DFT results

Calculations on Tm(OH)2Cl (P2_1/m, no. 11) with r²SCAN+rVV10 yield a Tm-projected mean phonon frequency of 131 cm-1, an O-projected mean phonon frequency of 446 cm-1, a H-projected mean phonon frequency of 1647 cm-1 and a Cl-projected mean phonon frequency of 173 cm-1.

Calculations on CaIn2As2 (R-3m, no. 166) with r²SCAN+rVV10 yield a Ca-projected mean phonon frequency of 159 cm-1, an In-projected mean phonon frequency of 115 cm-1 and an As-projected mean phonon frequency of 153 cm-1.

Calculations on Ca2MnGaS5 (Cmc2_1, no. 36) with r2SCAN yield a phonon band center of 205 cm-1, a first-moment Debye temperature of 393 K, a largest frequency gap in the phonon band structure of 9 cm-1, a phonon zero-point energy EZP of 38.1 meV per atom and a cV(298 K) of 0.560 kJ/(kg K).

Calculations on kyawthuite (BiSbO4) (C2/c) with r2SCAN yield a Bi-projected mean phonon frequency of 100 cm-1, a Sb-projected mean phonon frequency of 231 cm-1 and an O-projected mean phonon frequency of 428 cm-1.

Calculations on BaCa2O3 (P-3m1, no. 164) with r2SCAN yield a Ba-projected mean phonon frequency of 104 cm-1, a Ca-projected mean phonon frequency of 215 cm-1 and an O-projected mean phonon frequency of 301 cm-1.

Calculations on TiNb3O6 (R-3) with r²SCAN+U yield a Ti-projected mean phonon frequency of 302 cm-1, a Nb-projected mean phonon frequency of 247 cm-1 and an O-projected mean phonon frequency of 440 cm-1.

With r²SCAN+rVV10, we obtain for germanium disulfide (Ibam, no. 72) a Ge-projected mean phonon frequency of 207 cm-1 and a S-projected mean phonon frequency of 248 cm-1.

With r2SCAN, we obtain for La6Mg23P (Fm-3m, no. 225) a La-projected mean phonon frequency of 85 cm-1, a Mg-projected mean phonon frequency of 186 cm-1 and a P-projected mean phonon frequency of 225 cm-1.